Simulation summary

Crystal; Symmetry; System; Method; Result
ordered In₀.₇₅Ga₀.₂₅S; P3m1; -; MACE-MPA-0+D3(BJ) (machine-learned potential); "G_VRH 21.65 GPa; Young's modulus (Voigt–Reuss–Hill average) 53.18 GPa; elastic tensor component C11 79.29 GPa; elastic tensor component C12 27.62 GPa; elastic tensor component C13 5.37 GPa; elastic tensor component C33 64.46 GPa"
W2SSeTe2; P3m1; at 2 GPa; DFT (LDA); harmonic mean of the directional hole effective masses 0.892 m₀